DFT results

amorphous HfO2 surface bearing 6.7 OH groups per nm², HfCl4 adsorbed on a full inhibitor layer of 1,2-ethanedithiol (bound by ethanedithiol + OH* → C2H5S2* + H2O; 3.3 per nm²), less one molecule per cell,, in-plane cell area 1.19 nm², pressure of the gas 10 Pa by transition-state theory on optB88-vdW//r2SCAN+rVV10 (remark: not checked against measurements; one patch of a glass that a learned potential made; with estimated vibrations) => log10 of the equilibrium fractional coverage by the intact molecule at 250 °C, ignoring reactions -0.7
amorphous Si3N4 with 4.3 NH2 and 4.3 NH per nm², reaction N-H* + MoCp2H2 → N-MoH(C5H5)2* + H2 (MoCp2H2 = bis(cyclopentadienyl)dihydridomolybdenum) at a full inhibitor layer of acetic acid (bound by AcOH + NH2* → C2H3O2* + NH3; 4.3 per nm²), less one molecule per cell,, 1.16 nm² cell, gas at 10 Pa by transition-state theory on rev-vdW-DF2//r2SCAN+rVV10 (remark: not checked against measurements; a structure isn't fully relaxed; from a constrained structure, not a true saddle; its edge-sharing tetrahedra may be unusually reactive; one patch of a glass that a learned potential made; the slab has a lower form; with estimated vibrations) => log10 k_fwd (k_fwd in s⁻¹, adsorbed reactant) at 250 °C -19.5
clean Cu(111) surface, (cyclopentadienyl)trimethoxohafnium adsorbed on a full inhibitor layer of aniline (bound by aniline → C6H6N* + ½ H2; 5.4 per nm²), 1.48 nm² supercell by optB88-vdW//r2SCAN+rVV10 (remark: not checked against measurements) => molecular adsorption energy (negative if bound) -0.69 eV
amorphous SiO2 surface bearing 4.1 OH groups per nm², reaction O-[C3H9Si]* + Ru(EtCp)(NC4H4) → O-Ru(NC4H4)* + [C3H9Si]EtCp (Ru(EtCp)(NC4H4) = (ethylcyclopentadienyl)(pyrrolyl)ruthenium) at a full inhibitor layer of (dimethylamino)trimethylsilane (bound by SiMe3(NMe2) + H* → SiC3H9* + C2H7N; 2.8 per nm²), 1.45 nm² supercell by ωB97M-V//r2SCAN+rVV10 (remark: not checked against measurements; from a constrained structure, not a true saddle; one patch of a glass that a learned potential made; the slab has a lower form) => transition-state energy referenced to the reactants at infinite separation 3.95 eV, activation energy from the adsorbed state 4.70 eV